GFN1-xTB (tight binding) predicts that zinc-blende TiC in F-43m (remark: without LO-TO splitting) has a highest zone-center phonon of 603 cm-1.

MS2 gives trigonal MoNb5C3B3 in P3m1 (P = 2.5 GPa) a calculated band gap of 0.00 eV.

GGA-PBE predicts that BaPb3 in R-3m has a volume of 34.8 Å³/atom.

r²SCAN gives tetragonal ordered HfSn0.5Si0.5O4 in I-4m2 (+4.5% biaxial strain in (100), no Poisson relaxation) a mean distance to the nearest neighbour of 1.873 Å, a shortest distance from Sn to its first shell of neighbours of 1.964 Å and a longest distance from Sn to its first shell of neighbours of 1.972 Å.

PBE+D3(BJ) gives Janus SnSSe in P3m1 a lattice constant a of 3.754 Å, a lattice constant c of 5.909 Å, a density of 5.289 g/cm³, a mean distance to the nearest neighbour of 2.643 Å, a shortest distance from Se to its first shell of neighbours of 2.699 Å and a longest distance from Se to its first shell of neighbours of 2.699 Å.

GGA-PBE gives tetragonal Ir5MnMg2B2 in P4/mbm a lattice constant a of 9.436 Å and a lattice constant c of 2.942 Å.

r²SCAN gives trigonal zinc sulfide in P3m1 (ε_[1-100] = +2.4%, uniaxial) a lattice constant a of 3.870 Å, a lattice constant c of 30.98 Å, a density of 4.096 g/cm³, a mean distance to the nearest neighbour of 2.336 Å, a shortest distance from S to its first shell of neighbours of 2.334 Å and a longest distance from S to its first shell of neighbours of 2.356 Å. When unstrained ZnS (phase not stated) is measured, the density is 4.09 g/cm³ (298 K, CVD).

GGA-PBEsol predicts that tetragonal Sn2InCuP4 in I-4 (+1.2% shear deformation between [100] and [001]) has a mean distance to the nearest neighbour of 2.370 Å, a shortest distance from Cu to its first shell of neighbours of 2.272 Å and a longest distance from Cu to its first shell of neighbours of 2.276 Å.